Computed values

## LiPd3 (Pm-3m, No. 221)
the RPA on formation and cohesion (on PBEsol's orbitals) results
cohesive energy by the RPA: 3.27 eV per atom
formation energy by the RPA: -0.25 eV per atom